Calculated properties

[r2SCAN+rVV10//rev-vdW-DF2] the reaction SiClF3* → SiF3* + Cl* on Co/Si-terminated CoSi(100) (remark: not checked against measurements; the slab's lower magnetic state isn't used): reaction energy for separately adsorbed reactants and products = -1.00 eV